CCSD(T)//ωB97X-D3(BJ) run on bimolecular gas-phase abstraction step CH3 + YCl3 → CH3Cl + YCl2 (remark: the same calculation in ωB97M-V missed its lab check on activation energies; the saddle lies below the separated products; a large T1 diagnostic; its basis overbinds saddles with such heavy atoms, so the barrier is probably too low) finished: ΔH‡(298 K) relative to separated reactants on the doublet surface = 143.1 kJ mol⁻¹
r2SCAN+rVV10 run on pristine MgO(100), C atom (bonded to 2 H, C and Ga; one of 3 alike) of intact adsorbed GaEt3, coverage = 0.71/nm2 finished: carbon–hydrogen bond length = 1.10 angstrom, C–C bond length = 1.53 angstrom, carbon–gallium bond length = 2.03 angstrom, height h above the top non-H atom of the adsorbate-free slab = 2.7 angstrom
LAK on r2SCAN geometries run on amorphous In-Zn-O with In:Zn = 2:1, O atom (bonded to 3 In and 1 Zn; 3.04 Å from the defect) at an O vacancy with one H 2.8 Å away (charge -1; as H on metal; the missing O was bonded to 3 In; the metals nearest to the vacant site are In at 1.4 Å, Zn at 2.0 Å, Zn at 2.4 Å, In at 2.5 Å and Zn at 3.2 Å) (remark: such values missed their lab check; a learned potential made the glass; the structure isn't a minimum in HSE06; it may ionize in a larger cell; metals trap two of the electrons, and in HSE06 such forms are almost never as stable as charge +1; the sign means little, as η is near 1) finished: ¹⁷O quadrupolar coupling constant C_Q = -2.87 MHz
HISS run on regular O atom near the interface of SiO2 on the polar faces of 4H-SiC, 0.9 Å into the amorphous SiO2 from interface 1, the Si face, (0001), of 4H-SiC against SiO2, total charge +1, reaction: H in a bond of the channel → H on the interface's O (remark: one path at one site in one model; not checked against measurements) finished: E_a,rev = 1.25 eV
HSE06 on r2SCAN+rVV10 geometries run on layered hexagonal ZnO alloyed with Li and Al (16.7% and 16.7% of the cation sublattice, respectively), flat layers imposed, zero pressure, one Zn32Li8Al8O48 SQS (remark: not checked against measurements) finished: relative energy with respect to the wurtzite phase = 83.7 meV per formula unit
LAK ΔSCF on r2SCAN geometries run on amorphous In-Ga-O with In:Ga = 1:5, O atom (neighbours Ga at 1.88 Å (which has 5 O), Ga at 1.88 Å (5 O), Ga at 1.97 Å (5 O)), non-defective cell, melt-quench realization 4 (remark: not checked against measurements; a learned potential made the glass) finished: O 1s binding energy relative to the average for oxygen in the defect-free film = -0.22 eV
r²SCAN run on amorphous In-Ga-Zn oxide (In:Ga:Zn = 4:1:1), H on metal at an O vacancy holding two H (charge +2) (remark: such values missed their lab check, which had only other elements; a learned potential made the glass; some sites aren't minima in HSE06; some sites include a lasting rearrangement of the glass) finished: site-averaged ²H NMR quadrupolar coupling magnitude C_Q (7 sites) = 0.029 MHz, minimum magnitude of the ²H quadrupolar coupling constant C_Q over 7 sites = 0.017 MHz, maximum magnitude of the ²H quadrupolar coupling constant C_Q over 7 sites = 0.050 MHz, spread (1 s.d.) in the absolute value of the nuclear quadrupole coupling constant C_Q of ²H among 7 sites = 0.011 MHz, average absolute quadrupolar coupling constant C_Q of H-2, 3 sites bonded to 2 In = 0.034 MHz, average absolute quadrupolar coupling constant C_Q of H-2, 3 sites bonded to 3 In = 0.029 MHz
r²SCAN run on OsAl [Pm-3m] finished: mean Bader charge on osmium = -2.29 e, mean Bader charge on aluminum = 2.29 e
PBE0-D3(BJ)/SMD//B3LYP-D4 run on the aqueous cleavage of the Ge-Si bond of Ge(OH)3-SiH3 (a cluster model of SiGe) by HF with H3O⁺, 3 further explicit waters, etchant at 1 mol/L, its parts already together, an alternative to the lowest path found, associative path (remark: this method missed its lab check; ωB97M-V's barriers for Ge and SiGe are far above those from measured etch rates) finished: Gibbs energy of activation at 25 °C taken as the largest increase from the reactants or any preceding minimum = 193.4 kJ mol⁻¹
optB88-vdW//rev-vdW-DF2 run on CH2OH on Mo(110) with 8.9 preadsorbed Cl atoms per nm², A = 1.12 nm² (remark: the same calculation in rev-vdW-DF2 missed its lab check on clean surfaces; the layer rearranges into a higher form than its reference, and a lower one may exist) finished: ΔE_form with CH4, H2O and H2 gases as the energy reference = 2.16 eV, adsorption energy difference from the bare surface (positive if weaker) = 1.68 eV
DD-PBE0 run on oxygen vacancy in amorphous indium–magnesium–zinc oxide (In:Mg:Zn atomic ratio 3:1:2) (remark: a learned potential made the glass; leaves out levels buried in the valence band; some of its traps are shallow in r2SCAN, and may ionise in a larger cell) finished: σ(occupied KS defect level) over sites, q = 0 = 0.37 eV
PBEsol on HSE06 geometries run on 4H-SiC [P63mc], vanadium (V, which isn't a vacancy) on Si's site next to a vacancy of C, 4H polytype, charge 0, spin 1/2, on the hexagonal site of C and the hexagonal site of Si, about Cs symmetry, nucleus: Si with 4 C at 1.87 to 1.90 Å, 3.13 Å from the atom with the most spin, mean of 4 alike (remark: the isotropic part lacks core polarization) finished: ²⁹Si a_iso = -16.9 MHz, axial component b of the ²⁹Si hyperfine tensor (A∥ = a + 2b) = -0.81 MHz
PBEsol on HSE06 geometries run on bixbyite In2O3, nearest-neighbor Hf_In–V_In pair, charge -1, spin 1/2, on the In site with 6 O at a mean 2.18 Å and the In site with 6 O at a mean 2.19 Å, about C1 symmetry, nucleus: Hf with 6 O at 1.97 to 2.24 Å, part of the defect, 5.39 Å from the atom with the most spin (remark: this charge is never the stable one) finished: Voronoi atomic spin population ρ = 0.000 electrons
DD-PBE0 on HSE06 geometries run on rutile GeO2 [P42/mnm], Os_Ge defect, charge 0, spin 1, about D2h symmetry, nucleus: Ge with 6 O at 1.86 to 1.91 Å, 3.46 Å from the atom with the most spin, mean of 4 alike finished: C_Q(⁷³Ge) = 17.6 MHz, Voronoi atomic spin population ρ = 0.004 electrons
r²SCAN run on cubic NTi [Fm-3m], Bi_N defect (remark: not checked against measurements) finished: solution energy of Bi relative to bulk Bi and N2 = 13.32 eV
r²SCAN run on a-In–Ga–Zn–O with cation ratio In:Ga:Zn = 5:1:3, O atom (bonded to 3 In and 1 Zn; 2.75 Å from the defect) (the higher in shift of 2 such) at an O vacancy with one H 2.5 Å away (charge -1; as H on metal; the missing O was bonded to 2 In, 1 Ga and 1 Zn; the metals nearest to the vacant site are In at 1.8 Å, In at 1.9 Å, In at 2.7 Å, In at 3.3 Å and Ga at 3.6 Å) (remark: not checked against measurements; a learned potential made the glass; it may ionize in a larger cell; metals trap two of the electrons, and in HSE06 such forms are almost never as stable as charge +1; without the cell's charged background, about 0.2 eV higher per unit of positive charge; with the core hole its sign may differ) finished: initial-state O 1s binding energy relative to the average for oxygen in the defect-free film = 0.40 eV, initial-state contribution to the O 1s binding energy shift, referenced to the same atom with no defect present = -0.03 eV
LAK on r2SCAN geometries run on bulk AlAs (F-43m) in which 1.56% of the aluminum sites are occupied by carbon (impurity density 3.4×10²⁰ cm⁻³), neutral dopants arranged periodically, fixed undoped r2SCAN cell, without spin-orbit interaction (remark: not checked against measurements) finished: valence-band shift ΔE_v relative to the undoped crystal, aligned at the host cores = 0.011 eV, spectral weight retained by the valence band edge = 99 %, proportion of the VBM wavefunction residing on C = 0.3 %, spin splitting at the top of the valence band (E_minority − E_majority) = 0.008 eV, doping-induced conduction band edge shift (aligned at the host cores) = -0.016 eV, unfolded spectral weight of the conduction band minimum = 93 %
RPBE//r2SCAN+rVV10 run on Si(111), with one H on each top Si atom, etch step (*Si)GeF3 → *SiF + GeF2(g) (GeF2 leaving), 1.15 nm² cell (remark: r2SCAN+rVV10 missed its lab check on desorption) finished: energy of reaction to form the isolated products = -0.25 eV
rev-vdW-DF2 run on SiH3SiHSiH3 adsorbed on Si-terminated IrSi(011) (axes b < a < c) precovered with 2.5 CH2CHCH2 per nm², A = 1.57 nm² (remark: the layer rearranges into a higher form than its reference, and a lower one may exist; an adsorbate has partly split) finished: q_ads (Bader) = 0.57 e, adsorbate-induced work function change = 0.01 eV, highest harmonic vibrational frequency of the adsorbate = 2141 cm-1
RPBE on r2SCAN geometries run on Sb on Ta's site in amorphous Ru37Ta37N26, mean over sites (remark: not checked against measurements; a learned potential made the glass; only 2 sites gave a value) finished: substitution energy with bulk Sb and bulk Ta as reference states = 2.38 eV
ωB97M-V/SMD//B3LYP-D4 run on HF-induced splitting of SiH2(GeH3)-GeH3 (SiGe model cluster) at its Si–Ge bond under aqueous conditions, 6 additional explicit water molecules, 1 M etchant, associative mechanism (remark: this method missed its lab check; rough, as its top isn't a saddle; ωB97M-V's barriers for Ge and SiGe are far above those from measured etch rates) finished: Gibbs energy of activation at 25 °C taken as the largest increase from the reactants or any preceding minimum = 87.2 kJ mol⁻¹, log10 k (Eyring, per bond, k in s⁻¹, 25 °C, 1 M etchant) = -2.5, log k_2 (Eyring, per bond, k_2 in M⁻¹ s⁻¹, 25 °C, infinite dilution) = -2.5
PBEsol on HSE06 geometries run on AlN, nearest-neighbor Zr_Al–V_N pair, charge 0, spin 1, about Cs symmetry, nucleus: N with 4 Al at 1.87 to 1.91 Å, 3.56 Å from the atom with the most spin, mean of 2 alike (remark: the sign means little, as η is near 1) finished: ¹⁴N NQCC = -0.14 MHz
r²SCAN run on polar orthorhombic (Pca21) Hf0.5Zr0.5O2 with Sc on 6.25% of the cation sites and Cl on 3.12% of the anion sites, stress-free, one quasi-random Hf15Zr15Sc2O62Cl2 cell, single domain, axis 1 the long one and 3 along the polarization as counted from fluorite (remark: not checked against measurements) finished: piezoelectric charge coefficient (d33) = -2.7 pm/V, piezoelectric charge coefficient (d31) = -4.5 pm/V, piezoelectric charge coefficient (d32) = -2.4 pm/V, piezoelectric charge coefficient (d15) = -4.6 pm/V, piezoelectric charge coefficient (d24) = 7.1 pm/V, thin-film piezoelectric coefficient d33,f along c, substrate-clamped = -4.57 pm/V
HSE run on cubic O3Y2, nearest-neighbor Ca_Y–Ge_Y pair, charge +2, spin 1, on the Y site with 6 O at a mean 2.28 Å and the Y site with 6 O at a mean 2.28 Å, about C1 symmetry, nucleus: O with 3 Y at 2.25 to 2.35 Å, 4.65 Å from the atom with the most spin finished: ¹⁷O principal hyperfine coupling constant (smallest in magnitude) = 39.9 MHz, principal component of A(¹⁷O) with the second-largest magnitude = 40.7 MHz, ¹⁷O A-tensor eigenvalue of largest magnitude = -144 MHz, core-polarisation term of the isotropic ¹⁷O HFCC = 52.2 MHz
binary-encounter-Bethe (BEB) theory on G0W0 levels//ωB97X-D3(BJ) run on gaseous CHF2CHF, name: 1,2,2-trifluoroethyl radical (remark: not checked against measurements) finished: electron collisional ionisation rate coefficient in a Maxwellian plasma with kT_e = 2 eV = 5.7e-17 m³/s, electron collisional ionisation rate coefficient in a Maxwellian plasma with kT_e = 3 eV = 5.7e-16 m³/s, electron collisional ionisation rate coefficient in a Maxwellian plasma with kT_e = 5 eV = 4.9e-15 m³/s, electron collisional ionisation rate coefficient in a Maxwellian plasma with kT_e = 10 eV = 3.4e-14 m³/s
r2SCAN+rVV10 + transition-state theory with a kT/h prefactor run on an O dangling bond (backed by one Si) near the interface of SiO2 on Si0.75Ge0.25(110) strained to Si, 5.7 Å into the amorphous SiO2 from interface 1, total charge 0, reaction: O-H + H′2 → O-H′ + HH′ (remark: one path at one site in one model; the same calculation in HSE06 missed its lab check) finished: log10 of the zero-point-energy-corrected forward reaction frequency in Hz (s⁻¹) at 125 °C = -20.9, log10 of the zero-point-energy-corrected forward reaction frequency in Hz (s⁻¹) at 400 °C = -6.9, log10(k_rev/s⁻¹) with zero-point energy correction at 125 °C = -20.9, log10(k_rev/s⁻¹) with zero-point energy correction at 400 °C = -6.9
PBEsol ΔSCF on r2SCAN+rVV10 geometries run on OH-terminated m-HfO2(-111) (terminal OH: 2.3 nm⁻², bridging OH: 2.3 nm⁻²), O atom (in HOZn; bonded to H and Zn, and to Hf of the surface) of the adsorbed product of the step O-ZnEt* + H2O → O-Zn(OH)* + C2H6 (earlier: ZnEt2 binds at O-H and loses Et as C2H6), coverage = 0.76/nm2 (remark: its lab check passed, but had no case like this; the product may have lower forms) finished: BE(O 1s) relative to E_vac of the surface prior to adsorption (single-line experimental calibration) = 536.86 eV, XPS chemical shift of O 1s from the substrate component = 1.51 eV
PBEsol ΔSCF on r2SCAN+rVV10 geometries run on clean Cu(111) surface, Al atom (bonded to 4 Cl) of intact adsorbed Al2Cl6, coverage = 1.14/nm2 (remark: not checked against measurements; partly dissociated, with a bond stretched by over 18%; at best metastable, as a reacted form is lower) finished: work-function-corrected Al 2p3/2 binding energy shift vs. Al with 4 bonded Cl neighbours in Al2Cl6 vapour (Φ of the adsorbate-free surface added) = -2.37 eV
r²SCAN run on cubic Mo3Si [Pm-3n], isolated [100] nanowire with a diameter of 0.96 nm, made, wire stoichiometry Mo18Si6, 24 atoms in the 1D unit cell (remark: magnetic here, unlike the bulk, perhaps spuriously) finished: average bond length change upon relaxation from the ideal cut = -2.4 %, maximum transverse internuclear separation d_max in the wire = 8.4 angstrom
transition-state theory on r2SCAN+rVV10 run on glassy MgSiO3, reaction Si-O + HBr → Si-Br + H-O of one molecule with one Si-O bond, single site picked for low TS energy, d(Si–O) = 1.64 Å, attacked Si coordination 4 O, leaving O coordination 2 Si + 1 Mg, angles to the bond at that O = 124°, 130° (remark: not checked against measurements; a learned potential made the glass; other bonds change too; the search is unsure in glasses with a metal; rough, as the saddle's unstable mode wasn't resolved; no tunnelling or back reaction) finished: log10 of the number of reactions per bond per second at 400 °C when equilibrated with the gas at 1 bar = -10.6, log10 of the number of reactions per bond per second at 900 °C when equilibrated with the gas at 1 bar = -4.1
LC-ωPBE-D3(BJ)/SMD//B3LYP-D4 run on the aqueous cleavage of the Si-Si bond of SiH(SiH3)(OH)-SiH3 (a cluster model of silicon) by HF2⁻ with NH4⁺, 3 further explicit waters, etchant at 1 mol/L, its parts already together, an alternative to the lowest path found, associative path (remark: this method missed its lab check) finished: Gibbs energy of activation at 25 °C taken as the largest increase from the reactants or any preceding minimum = 97.2 kJ mol⁻¹
PBE0-D3(BJ)//ωB97X-D3(BJ) run on IrF6 + Al(N(CH3)2)3 → Ir(N(CH3)2)F5 + Al(N(CH3)2)2F (ligand exchange, gas phase) (remark: not checked against measurements; spin-contaminated; strong spin-orbit coupling is left out) finished: enthalpy of reaction at 298 K = -275.0 kJ mol⁻¹